DFT results

compound & case & method & remark & lowest segregation energy, referenced to a substitutional site in bulk Mo (negative values favour segregation) [eV] \\
\hline
Ag at the Mo Σ3 (111) symmetric tilt GB with [1$\bar{1}$0] tilt axis (bcc) & one solute atom per 0.69 nm² & GGA-PBEsol & the same calculation in r2SCAN missed its lab check & -1.16 \\